Computed values

compound & symmetry & case & functional & remark & result \\
\hline
amorphous InGaZnO4 (cooled at 270 K/ps) & - & O atom (neighbours Ga at 1.88 Å (which has 5 O), In at 2.01 Å (5 O), In at 2.09 Å (6 O)), defect-free, quenched sample 8, rearranged to a lower form, 1 eV broadening, energy scale calibrated to ZnO's measured peak & LAK with a full core hole on r2SCAN geometries & such values missed their lab check; a learned potential made the glass & X-ray absorption onset E_onset at the O K edge (0.25 Mb criterion) 531.15 eV; centroid energy of the O K-edge absorption spectrum between 528 and 548 eV 538.73 eV; energy of the 1st of 4 peaks in the oxygen K-edge X-ray absorption spectrum 532.3 eV; position of the 2nd of 4 oxygen K-edge absorption peaks 534.8 eV; O K-edge photoabsorption peak location (no. 3 of 4) 538.5 eV; E_peak (O K-edge XAS, peak 4 of 4) 545.3 eV \\
initially clean Al(111) surface with Cl at a coverage of 7.3 × 10¹⁴ cm⁻² & - & recoil ejection of AlCl from the surface, kick along the outward normal to the group fragment of 1 Al and 1 Cl as a whole with ligands that it shared with its neighbours, which has 8 Al-Al and 1 Cl-Al bonds to the surface and whose Al lies 5.72 Å below the highest atom, 0.83 nm² cell at 0 K, one trajectory after a recoil of 3.503 eV & r2SCAN molecular dynamics & - & kinetic energy of the fragment of 1 Al and 1 Cl along the normal (at 16.35 fs) 3.05 eV; kinetic energy of the fragment of 1 Al and 1 Cl along the normal (at 33.79 fs) 2.46 eV; kinetic energy of the fragment of 1 Al and 1 Cl along the normal (at 52.54 fs) 1.97 eV; kinetic energy of the fragment of 1 Al and 1 Cl along the normal (at 76.33 fs) 1.43 eV; kinetic energy of the fragment of 1 Al and 1 Cl along the normal (at 100.95 fs) 1.00 eV; kinetic energy of the fragment of 1 Al and 1 Cl along the normal (at 132.11 fs) 0.65 eV \\
β-Si3N4(0001) slab terminated by 6.0 NH2 and 6.0 NH per square nanometer of surface & - & C atom (in C4H12N2Si; bonded to 2 H and N) of the adsorbed product of the step N-SiH(NMe2)2* + H → N-SiH(NMe2)(NMeCH2)* + H2 (earlier: SiH(NMe2)3 binds at N-H and loses NMe2 as HNMe2), surface coverage 0.67 nm⁻² & HSE06 ΔSCF on r2SCAN+rVV10 geometries & its lab check passed, but had no case like this; the product may have lower forms; less sure, as electrons probably drifted into a level that the hole pulls down; about the mean of a spin-split line & EB(C 1s) (adsorbate-free surface E_vac = 0, calibrated to one experimental line) 288.82 eV \\
amorphous In-Ga-O with In:Ga = 1:2 & - & O atom (bonded to 2 In and 1 Ga; 2.63 Å from the defect) at an O vacancy (charge +2; the missing O was bonded to 1 In and 2 Ga; nearest metals Ga at 1.8 Å, In at 2.1 Å, Ga at 2.6 Å, Ga at 3.2 Å and In at 3.3 Å) & HSE06 on r2SCAN geometries & such values missed their lab check; a learned potential made the glass; includes a lasting rearrangement of the glass & ¹⁷O quadrupolar coupling constant C_Q 4.81 MHz \\
SnF4 (001) surface & - & reaction Sn(Me2amd)* + F* + H(Me2amd)(g) → Sn(Me2amd)2* + HF(g) (Me2amd = N,N'-dimethylacetamidinate) at a top Sn atom (originally bonded to 6 F), cell area 1.65 nm² & RPBE//r2SCAN+rVV10 & not checked against measurements & ΔE of ligand uptake 0.02 eV \\
amorphous In-Zn-O with In:Zn = 1:3 & - & O atom (bonded to 4 Zn; 2.66 Å from the defect) at interstitial H (charge -1; as a hydroxyl; nearest metals Zn at 2.3 Å, Zn at 2.4 Å, Zn at 2.5 Å, Zn at 2.5 Å and Zn at 2.5 Å) & r2SCAN & such values missed their lab check; a learned potential made the glass; it may ionize in a larger cell; metals trap two of the electrons, and in HSE06 such forms are almost never as stable as charge +1 & ¹⁷O quadrupolar coupling constant C_Q 1.96 MHz; electric field gradient asymmetry parameter 0.15 \\
α-quartz SiO2 & P3221 & Ga on Si's site next to Ga on Si's site, in its lowest form at each charge & r2SCAN & not checked against measurements & charge-state transition level (-1/0) referenced to the VBM 0.44 eV; linear pressure coefficient of ε(0/-1) − E_VBM -17 meV/GPa; d[EC − ε(0/-1)]/dP 111 meV/GPa \\
interstitial hydrogen near the GeO2/Ge(110) heterointerface & - & d = 4.8 Å from interface 2 into a-GeO2, bonding: 1 O (q = +1), 1 O (q = -1) & HISS & one site in one model; one charge is only metastable; the H stays a proton, with its electrons on the stack's own atoms; its depth differs with its charge; the same calculation in HSE06 missed its lab check & thermodynamic charge-state transition energy (+1/0) from the top of the germanium valence band 1.58 eV; thermodynamic charge-state transition energy (+1/-1) from the top of the germanium valence band 1.12 eV \\
amorphous In-Ga-Zn-O (In:Ga:Zn = 5:1:3) & - & O atom (neighbours Zn at 1.97 Å (which has 5 O), In at 2.12 Å (5 O), In at 2.14 Å (5 O), Zn at 2.27 Å (5 O)), sample 6, generated by quenching, no defect introduced, smeared by 1 eV, energy axis anchored to the peak position measured for ZnO & LAK with a full core hole on r2SCAN geometries & such values missed their lab check; a learned potential made the glass & X-ray absorption onset E_onset at the O K edge (0.25 Mb criterion) 531.20 eV; centroid energy of the O K-edge absorption spectrum between 528 and 548 eV 538.38 eV; energy of the 1st of 3 peaks in the oxygen K-edge X-ray absorption spectrum 532.8 eV; position of the 2nd of 3 oxygen K-edge absorption peaks 536.0 eV; O K-edge photoabsorption peak location (no. 3 of 3) 539.4 eV \\
ordered Mg0.75Cd0.25Te & P-43m & tungsten at an interstitial site, chemically ordered alloy, growth conditions giving the lowest formation energy, Δμ(W) = 0 eV with respect to elemental W & r2SCAN+rVV10 with HSE06 band edges & a lower state may be missing; not checked against measurements & energy of formation for net charge +2 with the electron chemical potential at the VBM 2.83 eV; energy of formation for net charge +1 with the electron chemical potential at the VBM 4.26 eV; energy of formation for net charge 0 with the electron chemical potential at the VBM 6.04 eV; energy of formation for net charge -1 with the electron chemical potential at the VBM 8.96 eV; energy of formation for net charge -2 with the electron chemical potential at the VBM 11.75 eV; formation energy with the Fermi level at midgap 5.58 eV \\
Si (elemental silicon) & - & sulfur-carbon pair (S_Si–C_i), charge +1, Cs symmetry, local vibrational mode: the 2nd highest of 2 & RPBE at r2SCAN's lattice & - & harmonic wavenumber for a supercell of 64 lattice sites with single-k-point sampling 770 cm-1 \\
monoclinic ZrO2 & P21/c & La on Zr's site next to a vacancy of O, charge +2, spin 1/2, on the O site with 3 Zr at a mean 2.09 Å, about C1 symmetry, nucleus: O with 3 Zr at 2.15 to 2.62 Å and 1 O at 2.43 Å, with the most spin & PBEsol on HSE06 geometries & - & isotropic ¹⁷O HFCC -24.1 MHz; ¹⁷O dipolar hyperfine coupling T (A∥ = a_iso + 2T) -80.6 MHz; ¹⁷O CQ -7.42 MHz; Voronoi spin population of the atom 0.544 electrons \\